DFT results

At the r2SCAN+rVV10 level, tetragonal CdAl2GeAs4 (I-42m) shows a net moment of 0.00 μB per atom.